Computed values

unpassivated clean InN(11-20) surface, reaction SiH4(g) → SiH3* + H* (dissociative adsorption; SiH3 goes to the N atom and H to the In atom) at two bonded surface atoms (bare In and bare N), in-plane supercell area 1.40 nm² by r2SCAN+rVV10 -> r(Si-N), bond formed, in the product geometry 1.71 angstrom, r(H-In), bond formed, in the product geometry 1.72 angstrom
α-cristobalite SiO2(101) surface with 4.9 single silanol groups/nm², reaction O-SiH(NMe2)2* + NH3 → O-Si(NH2)(NMe2)2* + H2 (co-reactant's ligand exchange; following O-H* + SiH(NMe2)3 → O-SiH(NMe2)2* + HNMe2; the grafted Si is bonded to one O of the surface), A_cell = 1.63 nm² by r2SCAN+rVV10 -> length of the new silicon–nitrogen bond in the reaction product 1.74 angstrom, length of the new hydrogen–oxygen bond in the reaction product 0.99 angstrom